Formula & Space group & System & Theory & Remark & Result \\
\hline
AlMe2Cl adsorbed on bare WC(0001), ending in W & - & coverage 1.14 per nm², intact & rev-vdW-DF2 & the same calculation in r2SCAN+rVV10 missed its lab check; counts from the monomer, though the vapour can be largely dimers; at best metastable, as a reacted form is lower in r2SCAN+rVV10 & adsorption energy (negative if bound) -2.14 eV \\
Al(NMe2)3 adsorbed on fluorinated α-Al2O3(0001), with 15.3 bridging F per nm² & - & coverage 0.73 per nm², intact & r2SCAN+rVV10 & - & net Bader charge on the adsorbate 0.05 e; vacuum level shift on adsorption 0.02 eV \\
originally bare (010) face of alpha-MoO3 with 5.4 oxygen atoms removed per square nanometer and 2 F put in place of each & - & 1.29 nm² cell & r2SCAN+rVV10 & a rebuilt layer, which a real surface needn't reach; the slab may be too thin & shift of the vacuum level from the unmodified surface (against the potential deep in the slab) 0.03 eV \\
a-SiO2 (4.1 OH/nm²) & - & reaction O-H* + HfCl4 → O-HfCl3* + HCl at a full inhibitor layer of dichlorodimethylsilane (bound by SiMe2Cl2 + H* → SiC2H6Cl* + HCl; 2.8 per nm²), 1.45 nm² cell & optB88-vdW//r2SCAN+rVV10 & not checked against measurements; one patch of a glass that a learned potential made; the slab has a lower form & transition-state energy (relative to the separated reactants) 0.11 eV; activation barrier (from the adsorbed state) 0.71 eV; shift of the transition-state energy by the inhibitor (inhibited less uninhibited surface, each at its best site) 0.80 eV; reaction energy (from the separated reactants to the adsorbed products) -0.27 eV; reaction energy (from the separated reactants to the separated products) 0.19 eV \\
amorphous In-Zn-O with In:Zn = 1:1 & - & O atom (neighbours Zn at 2.00 Å (which has 4 O), Zn at 2.04 Å (4 O), In at 2.11 Å (5 O), In at 2.29 Å (5 O)), defect-free, quenched sample 4, 1 eV broadening, energy scale calibrated to ZnO's measured peak & r2SCAN with a full core hole & not checked against measurements; a learned potential made the glass & peak cross-section of the O K-edge absorption (1st of 3 peaks) 1.00 Mb; peak cross-section of the O K-edge absorption (2nd of 3 peaks) 0.67 Mb; peak cross-section of the O K-edge absorption (3rd of 3 peaks) 0.57 Mb \\
Ti at the Cu Σ11 (332) symmetric tilt GB with [1-10] tilt axis (fcc) & - & substituting for Cu 0.7 Å from the boundary plane, one solute atom per 1.20 nm² & r²SCAN & this method missed its lab check & segregation energy from a substitutional site in bulk Cu (negative if bound) -0.10 eV \\
2×2-reconstructed GaN(0001) with N adatoms and H termination outside the reaction site & - & reaction CH3* + H* → CH4(g) (recombinative desorption) at an adatom and the nearest rest atom (N-CH3 and Ga-H), 1.05 nm² cell & RPBE//r2SCAN+rVV10 & r2SCAN+rVV10 missed its lab check on barriers; a spin crossing wasn't calculated; its electronic state is in doubt & activation barrier 3.70 eV; reverse barrier (from the adsorbed products) 2.21 eV \\
gaseous Ru(PF3)4 & - & name: tetrakis(trifluorophosphine)ruthenium & ωB97M-V//ωB97X-D3(BJ) & - & Ru 4d share of the orbital emptied by vertical ionization 58 %; P 3p share of the orbital emptied by vertical ionization 19 %; P 3s share of the orbital emptied by vertical ionization 9 %; F 2p share of the orbital emptied by vertical ionization 8 %; share of the orbital emptied by vertical ionization that lies outside the free atoms' occupied shells 5 %; root-mean-square radius of the orbital emptied by vertical ionization 1.7 Å \\
a-In–Ga–Zn–O with cation ratio In:Ga:Zn = 1:1:4 & - & Zn atom (with a share of the trapped electrons; neighbours O at 1.96 and 1.97 Å; nearest metal Zn at 2.42 Å; 1.66 Å from the defect) at an O vacancy holding one H (charge -1; as H on metal; the missing O was bonded to 4 Zn; nearest metals Zn at 1.5 Å, Zn at 1.7 Å, In at 2.1 Å, Zn at 2.7 Å and Zn at 3.3 Å) & r²SCAN & not checked against measurements; a learned potential made the glass; it may ionize in a larger cell; metals trap two of the electrons, and in HSE06 such forms are almost never as stable as charge +1; without the cell's charged background, about 0.2 eV higher per unit of positive charge; with the core hole its sign may differ & initial-state Zn 1s binding-energy shift (relative to its element's mean in the defect-free film) 0.56 eV; initial-state Zn 1s binding-energy shift (relative to the same atom without the defect) 0.57 eV \\
a free-standing (001) film of 6 cation layers cut from polar orthorhombic (Pca21) ZrO2 & - & polar axis c, with 2 HF taken up on each face per 27 Å² cell, faces named by its polarization as cut & r2SCAN on r2SCAN+rVV10 geometries & not checked against measurements; the film left that phase as it relaxed, and what it became depends on the search; sensitive to the arrangement of H & vacuum level at the polarization's positive face minus that at its negative face -0.01 eV \\
HfF4 in amorphous form & - & ligand transfer F* + SiCl4 → Cl* + SiFCl3, which hands Cl to a top Hf atom (originally bonded to 6 F), 1.39 nm² cell & rev-vdW-DF2//r2SCAN+rVV10 & r2SCAN+rVV10 missed its lab check on barriers; one site of one small amorphous model & activation barrier (from the adsorbed state) 0.71 eV; transition-state energy (relative to the separated reactants) 0.31 eV; reverse barrier (from the adsorbed products) 0.82 eV; overall barrier (largest rise from any state to a later one, desorption included) 0.71 eV \\
Si2N2O & Cmc21 & Ti on Si's site, charge -2, spin 1, about C1 symmetry, nucleus: Si with 1 O at 1.64 Å and 3 N at 1.64 to 1.75 Å, 3.31 Å from the atom with the most spin & DD-PBE0 on HSE06 geometries & this charge is never the stable one; the ground state is unsure; the isotropic part lacks core polarization & isotropic ²⁹Si hyperfine coupling a -22.6 MHz; axial ²⁹Si hyperfine coupling b (A∥ = a + 2b) -0.84 MHz \\